amorphous Si<sub>3</sub>N<sub>4</sub> surface with 4.3 F/nm² and 4.3 NH/nm², etch step (*N)2(*NH)SiF + HCl(g) → (*N)(*NH)SiClF + *NH (HCl breaking the Si-N back bond (to *N)), central Si with r(Si–F) = 1.59 Å and r(Si–N) = 1.69, 1.80, 1.84 Å before reaction, scissile bond 1.80 Å, A<sub>cell</sub> = 1.16 nm² / r²SCAN+rVV10 (remark: this method missed its lab check on barriers; a ligand bridges two atoms, which the equation doesn't show; its edge-sharing tetrahedra may be unusually reactive; one patch of a glass that a learned potential made; one site of one small amorphous model; the surface is metastable, as it has a lower form) / reverse barrier 0.56 eV
bare (0001) face of alpha-phase Al<sub>2</sub>O<sub>3</sub>, ligand transfer O* + BF3 → O-BF2* + F*, which hands F to a top Al atom (originally bonded to 3 O), A = 1.37 nm² per surface cell / r²SCAN+rVV10 (remark: not checked against measurements; other bonds change too) / reverse barrier 0.82 eV
hydroxylated bixbyite In<sub>2</sub>O<sub>3</sub>(111) at a bridging-OH density of 3.4 nm⁻², reaction O-H* + SiCl4 → O-SiCl3* + HCl (first ligand exchange), lateral cell size 1.78 nm² / RPBE//r²SCAN+rVV10 (remark: r2SCAN+rVV10 missed its lab check on barriers; a barrierless path may exist; a higher saddle may lie on the way; the saddle covers only a later part of the step; the saddle covers only part of the step) / reverse barrier (from the adsorbed products) 0.02 eV
(110) silicon with a SiO<sub>2</sub> overlayer, Si dangling bond (backed by three Si, a centre of the Pb family) near the interface, 0.9 Å into the Si from interface 1, total charge 0, reaction: Si• + H2S → Si-SH + H / r²SCAN (remark: one path at one site in one model; the bonds that change differ from those named; the released atom ends up bonded, not free; the products have a lower arrangement; not checked against measurements) / reverse barrier 0.56 eV
adsorbate-free β-Ga<sub>2</sub>O<sub>3</sub>(010), reaction H2 → H* + H* (dissociative adsorption), lateral cell area of 1.37 nm² / ωB97M-V//r²SCAN+rVV10 (remark: r2SCAN+rVV10 missed its lab check on barriers; a product with both H on O may be much lower) / reverse barrier 1.00 eV
hydroxylated rutile-phase SnO<sub>2</sub>(110) bearing 4.7 terminal and 4.7 bridging OH groups per nm², reaction O-H* + Sn(iPr)(NMe2)3 → O-Sn(iPr)(NMe2)2* + HNMe2 (first ligand exchange), lateral cell area of 1.29 nm² / r²SCAN+rVV10 (remark: this method missed its lab check on barriers; a barrierless path may exist; a lower path may exist; other bonds change too; sensitive to the slab's thickness) / reverse barrier (from the adsorbed products) 0.61 eV / overall barrier (largest rise from any state to a later one, desorption included) 0.61 eV
Si(001)-(2×1), bare except at the reaction site, reaction AsH* → As* + H* (decomposition of an adsorbed fragment; the group's H moves to a surface Si atom that is two bonds from its site) bridging the two atoms of one dimer (Si and Si), lateral cell area of 2.36 nm² / RPBE//r²SCAN+rVV10 (remark: r2SCAN+rVV10 missed its lab check on barriers; a spin crossing wasn't calculated; its electronic state is in doubt; the path was followed in a higher electronic state) / reverse barrier 0.71 eV
α-cristobalite SiO<sub>2</sub>(101) with a single-silanol density of 4.9 nm⁻², reaction Zn-O-H* + SiH(NMe2)3 → Zn-O-SiH(NMe2)2* + HNMe2 (next cycle's ligand exchange; following O-H* + ZnMe2 → O-ZnMe* + CH4 and then O-ZnMe* + H2O → O-Zn(OH)* + CH4; the grafted Zn is bonded to one O and one OH of the surface), lateral cell size 1.63 nm² / rev-vdW-DF2//r²SCAN+rVV10 (remark: r2SCAN+rVV10 missed its lab check on barriers; a higher saddle may lie on the way; the barrier may be largely the molecule's release from another site; the by-product is still bonded; the reference surface relaxed to a lower form) / reverse barrier (from the adsorbed products) 0.04 eV
hydroxylated wz-ZnO(0001) with 5.6 bridging OH per nm², reaction O-InEt2* + H2O → O-InEt(OH)* + C2H6 (co-reactant's ligand exchange; following O-H* + InEt3 → O-InEt2* + C2H6; the grafted In is bonded to one O and one OH of the surface), lateral cell area of 1.08 nm² / HSE06-D3(BJ)//r²SCAN+rVV10 (remark: r2SCAN+rVV10 missed its lab check on barriers; a higher saddle may lie on the way; the barrier may be largely the molecule's release from another site; the polar slab has an unscreened field; the saddle covers only a later part of the step; the saddle covers only part of the step) / reverse barrier (from the adsorbed products) 1.52 eV
unpassivated Ge(111)-2×2 surface with germanium adatoms, reaction PH2C(CH3)3(g) → PH2* + C(CH3)3* (dissociative adsorption; PH2 goes to the Ge rest atom and C(CH3)3 to the Ge adatom) at an adatom and the nearest rest atom (bare Ge and bare Ge), lateral cell area of 1.66 nm² / RPBE//r²SCAN+rVV10 (remark: r2SCAN+rVV10 missed its lab check on barriers; other bonds change too) / reverse barrier 1.58 eV
near-interface oxygen vacancy in a-Al<sub>2</sub>O<sub>3</sub>/a-SiO<sub>2</sub>, 6.1 Å into the amorphous SiO2 from interface 1, total charge 0, reaction: among the atoms of Si-Si + H2O, a step that breaks O-H and forms Si-H / r²SCAN+rVV10 (remark: one path at one site in one model; a more direct path may be much lower; may include a change elsewhere in the stack; the top is that of the reactants' approach, before the bond breaks; the bond breaks after this top; not checked against measurements) / reverse barrier 3.47 eV
GaAs(111)B-2×2 free of foreign adsorbates, reaction H2O(g) → OH* + H* (dissociative adsorption) at two atoms of one trimer (bare As and bare As), lateral cell area of 1.66 nm² / ωB97M-V//r²SCAN+rVV10 (remark: r2SCAN+rVV10 missed its lab check on barriers; other bonds change too) / reverse barrier 0.71 eV
InN (0001) surface, 2×2, In adatoms, otherwise adsorbate-free, reaction H2(g) → H* + H* (dissociative adsorption; H goes to the In adatom and H to the In rest atom) at an adatom and the nearest rest atom (bare In and bare In), lateral cell area of 1.30 nm² / RPBE//r²SCAN+rVV10 (remark: r2SCAN+rVV10 missed its lab check on barriers; its electronic state is in doubt; the path was followed in a higher electronic state) / reverse barrier 1.08 eV
hydroxylated hexagonal La2O3(0001), with 10.0 OH per nm², reaction O-AlMeCl* + H2O → O-AlCl(OH)* + CH4 (co-reactant's ligand exchange; following O-H* + AlMe2Cl → O-AlMeCl* + CH4; the grafted Al is bonded to one O and one OH of the surface), 1.20 nm² cell / HSE06-D3(BJ)//r²SCAN+rVV10 (remark: r2SCAN+rVV10 missed its lab check on barriers; a higher saddle may lie on the way; the barrier may be largely the molecule's release from another site; the saddle covers only a later part of the step; the saddle covers only part of the step) / reverse barrier (from the adsorbed products) 2.05 eV
InF<sub>3</sub> (01-12) surface, ligand transfer F* + SiCl4 → Cl* + SiFCl3, which hands Cl to a top In atom (originally bonded to 6 F; already with 1 Cl in place of as many F), A = 1.17 nm² per surface cell / rev-vdW-DF2//r²SCAN+rVV10 (remark: r2SCAN+rVV10 missed its lab check on barriers; a lower path may exist; other bonds change too) / reverse barrier (from the adsorbed products) 1.07 eV
Si dangling bond back-bonded to three Si atoms near the HfO<sub>2</sub>/Si(001) interface, 0.7 Å into the Si from interface 2, the lower (001) face of Si against HfO2, total charge 0, reaction: Si-F + H2O → Si-OH + HF / RPBE (remark: one path at one site in one model; an end point may not be fully relaxed; more than one step, with one saddle converged; the path dips below its end; not checked against measurements) / reverse barrier 0.55 eV
a Si dangling bond (backed by three O) near the interface of SiO2 on Si0.75Ge0.25(110) strained to Si, 4.3 Å into the amorphous SiO2 from interface 2, total charge 0, reaction: Si-H + HCl → Si-Cl + H2 / HISS (remark: one path at one site in one model; an end point may not be fully relaxed; not checked against measurements) / reverse barrier 2.67 eV
AlN (000-1) surface, 2×2, Al adatoms, otherwise adsorbate-free, reaction Al(CH3)3(g) → Al(CH3)2* + CH3* (dissociative adsorption; Al(CH3)2 goes to the N rest atom and CH3 to the Al adatom) at an adatom and the nearest rest atom (bare Al and bare N), lateral cell area of 1.00 nm² / r²SCAN+rVV10 (remark: this method missed its lab check on barriers; other bonds change too) / reverse barrier 2.02 eV
clean monoclinic HfO<sub>2</sub>(001) surface, etch step *HfBr2 + HBr(g) → *HfBr2-Br + H (on 1 O), where Br is shared with Hf (HBr splitting its H-Br bond; once the site has reacted with 2 HBr), A = 1.06 nm² per surface cell / RPBE//r²SCAN+rVV10 (remark: not checked against measurements; other bonds change too; the product isn't quite the equation's; the surface is metastable, as it has a lower form) / reverse barrier 0.93 eV
pristine Ir(111) surface, reaction Hf(NMe2)4 → Hf(NMe2)3* + NMe2* (dissociative adsorption), lateral cell area of 1.02 nm² / r²SCAN+rVV10 (remark: this method missed its lab check on barriers; a higher saddle may lie on the way; crowded by its periodic images; the saddle covers only a later part of the step; the saddle covers only part of the step) / reverse barrier 0.15 eV
InAs(111)B-2×2 free of foreign adsorbates, reaction In(CH3)3(g) → In(CH3)2* + CH3* (dissociative adsorption) at two atoms of one trimer (bare As and bare As), lateral cell area of 1.92 nm² / RPBE//r²SCAN+rVV10 (remark: r2SCAN+rVV10 missed its lab check on barriers; other bonds change too) / reverse barrier 0.60 eV
clean AlAs(001)-c(4×4)β, reaction SiH4(g) → SiH3* + H* (dissociative adsorption) at the two atoms of one dimer (bare As and bare As), the dimer is the middle one of its block, 1.28 nm² cell / r²SCAN+rVV10 (remark: this method missed its lab check on barriers; other bonds change too) / reverse barrier 0.69 eV
O3≡Si• dangling bond near the SiO<sub>2</sub>/Si<sub>0.5</sub>Ge<sub>0.5</sub>(001) interface, with the Si<sub>0.5</sub>Ge<sub>0.5</sub> pseudomorphically strained to Si, 3.6 Å into the amorphous SiO2 from interface 2, total charge 0, reaction: Si-H + HF → Si-F + H2 / RPBE (remark: one path at one site in one model; not checked against measurements) / reverse barrier 2.67 eV
(NH<sub>2</sub> + H)/GaN(10-10) (1 NH<sub>2</sub> per top Ga site, 1 H per top N site), etch step *NH + HBr(g) → Br (held as an anion, near the surface but with no covalent bond to it) + *NH-H (HBr splitting its H-Br bond), 0.99 nm² slab model / RPBE//r²SCAN+rVV10 (remark: not checked against measurements; a barrierless path may exist; a higher saddle may lie on the way; a lower path may exist; the saddle covers only a later part of the step; the saddle covers only part of the step; the saddle may be that of another motion) / reverse barrier (from an intermediate) 2.25 eV
otherwise H-covered Si(001)-2×1, reaction Ge2H5* + H* → GeH2* + GeH4(g) (elimination from an adsorbed fragment; the group's GeH3 leaves with the other site's H, and its Ge atom bonds to that site) at the two atoms of one dimer (Ge-Ge2H5 and Ge-H), 2.36 nm² cell / HSE06-D3(BJ)//r²SCAN+rVV10 with a CCSD(T) cluster correction (remark: not checked against measurements; other bonds change too) / reverse barrier (largest rise from a minimum to a saddle) 1.31 eV
a regular O atom near the interface of Si4O5N2 on Si(001), 0.6 Å into the Si from interface 2, total charge +1, reaction: H in a bond of the channel → H on the interface's O / HISS (remark: one path at one site in one model; an end point may not be fully relaxed; more than one step, with one saddle converged; the path dips below its end; not checked against measurements) / reverse barrier 1.68 eV
clean Cu<sub>2</sub>O(111) surface, etch step COF2(g) → COF (on 1 Cu and 1 O) + F (on 2 Cu), with the surface's Cu-Cu formed, and Cu-Cu, Cu-Cu, Cu-O and Cu-O parted (COF2 breaking its C-F bond), A = 1.24 nm² per surface cell / RPBE//r²SCAN+rVV10 (remark: not checked against measurements; the path starts from an adduct; the reference surface relaxed to a lower form; the saddle covers only a later part of the step; the saddle covers only part of the step; the surface is metastable, as it has a lower form) / reverse barrier 1.50 eV
CaF<sub>2</sub> (111) surface, ligand transfer F* + HBr → Br* + HF, which hands Br to a top Ca atom (originally bonded to 7 F), A = 1.52 nm² per surface cell / r²SCAN+rVV10 (remark: this method missed its lab check on barriers; a barrierless path may exist; a higher saddle may lie on the way; the saddle covers only a later part of the step; the saddle covers only part of the step) / reverse barrier (from the adsorbed products) 0.30 eV
Si-centred dangling bond with C₃ back-bonds near the nitrogen-incorporated SiO<sub>2</sub>/4H-SiC polar-face interfaces, 0.7 Å into the 4H-SiC from interface 1, the Si face, (0001), of 4H-SiC against nitrided SiO2, total charge 0, reaction: Si-F + H2O → Si-OH + HF / RPBE (remark: one path at one site in one model; an end point may not be fully relaxed; not checked against measurements) / reverse barrier 1.78 eV
Ge dangling bond back-bonded to three Ge atoms near the Al<sub>2</sub>O<sub>3</sub>/Ge(001) interface, 0.7 Å into the Ge from interface 1, the upper (001) face of Ge against Al2O3, total charge 0, reaction: Ge-H + H2O → Ge-OH + H2 / HSE (remark: one path at one site in one model; an end point may not be fully relaxed; the climb out of an intermediate well exceeds this barrier; more than one step, with one saddle converged; not checked against measurements) / reverse barrier 0.96 eV
In dangling-bond defect (2 As + 2 O backbonds) at the Al<sub>2</sub>O<sub>3</sub>/InAs(001) interface with In termination, 1.0 Å into the InAs from interface 1, the upper cation-terminated (001) face of InAs against Al2O3, total charge 0, reaction: In• + HF → In-F + H / HSE (remark: one path at one site in one model; the released atom ends up bonded, not free; an end point may not be fully relaxed; may include a change elsewhere in the stack; a carrier stays in the bands, so the reacting atoms have another charge; not checked against measurements) / reverse barrier 0.32 eV
pristine Ru(0001) surface, reaction TiCl4 → TiCl3* + Cl* (dissociative adsorption), lateral cell area of 1.01 nm² / r²SCAN+rVV10 (remark: this method missed its lab check on barriers; a higher saddle may lie on the way; other bonds change too; the saddle covers only a later part of the step; the saddle covers only part of the step) / reverse barrier 0.16 eV